Simulation summary

crystal  space group  case  method  result
(0001)-oriented K3C4S surface  P3m1  -  r²SCAN+rVV10  surface formation energy 0.18 J m-2
Sb4B2O9  P21  -  HSE06 hybrid DFT  formation energy per atom -1.66 eV/atom
bismuth telluride  R-3m  -  HSE06 with spin-orbit coupling  E_g (HSE06+SOC) 0.26 eV; signed inversion gap at the HSE06 level (positive if normal, negative if inverted) -0.50 eV; topologically nontrivial band gap calculated with HSE06 0.26 eV
Au3Hg  P63/mmc  -  r2SCAN meta-GGA  net magnetic moment μ 0.00 Bohr magnetons per atom
Cu3K2Se2Br  R-3m  -  the Bethe-Salpeter equation (on r²SCAN's bands)  BSE-calculated electron–hole binding energy of the lowest-lying spin-singlet exciton 0.356 eV; energy of the first bright exciton relative to the lowest singlet exciton 0.000 meV; offset above S_1 of the lowest singlet exciton that is not optically dark 0.000 meV; first bright exciton's total oscillator strength 1.78 per nm³; oscillator strength f of the lowest-energy bright exciton, maximized over light polarization 2.7 per nm³; singlet–triplet energy gap ΔE_ST 25.0 meV
ordered Cu2Hg0.2Zn0.8Ge0.8Si0.2Te4  I-4  -  HSE06 hybrid DFT  net magnetic moment μ 0.00 Bohr magnetons per atom
stolzite (PWO)  -  temperature: 900, bands: hse06, carriers: electrons, doping: 19  AMSET without the carriers' screening of phonons (r²SCAN's bands fitted to HSE06's, with spin-orbit coupling)  S (AMSET, n_e = 10¹⁹ cm⁻³, T = 900 K) -550 μV K⁻¹; (S²σ)_max (n-type, T = 900 K, AMSET) 4.1 μW/(cm K²); maximum n-type power factor along the best axis at 900 K (AMSET) 5.6 μW/(cm K²); AMSET peak σS² along the most favourable axis divided by σS² along the least favourable axis at equal n-type doping and 900 K 6.1; peak dimensionless figure of merit for electron carriers at 900 K with an assumed phonon thermal conductivity κ_ph 0.33
TcPdAs6  Pn-3  -  r2SCAN meta-GGA  mean linear thermal expansion coefficient at 300 K within the full quasi-harmonic approximation (r2SCAN) 8.2 ppm/K; fraction of the positive contribution to thermal expansion canceled by modes with negative Grüneisen parameters at 300 K (r2SCAN) 3 %
HgNbHf2B4  R-3m  -  r2SCAN meta-GGA  net magnetic moment μ 0.00 Bohr magnetons per atom
Gd2MnAl3  P63/mmc  -  r2SCAN meta-GGA  maximum local moment m_max 7.44 μ_B; magnetization 1.13 T; spin polarization ratio at the Fermi energy (absolute value) 15 %; lowest energy among non-FM spin configurations, referenced to FM -90 meV per magnetic atom
Zr2GeO6  Pbcn  -  r2SCAN meta-GGA  hole effective mass in the heaviest direction 17.79 m_0; splitting between the top two valence bands at the VBM 0.05 eV; minimum splitting between the top two valence bands near the VBM 0.00 eV; depth of the highest opposite-spin valence state below the valence band maximum 0.00 eV
Cs3In2BiAs2  Cmce  -  r²SCAN+rVV10  formation energy per atom -0.56 eV/atom